Simulation summary

wurtzite ZnO in P63mc, Ag on Zn's site next to a vacancy of O, charge +2, spin 1/2, about Cs symmetry, nucleus: Zn with 4 O at 1.96 to 1.98 Å, 3.52 Å from the atom with the most spin by HSE (remark: the isotropic part lacks core polarization) -> a_iso(⁶⁷Zn) -5.81 MHz, axial component (A∥ − A_iso)/2 of the ⁶⁷Zn hyperfine tensor 0.98 MHz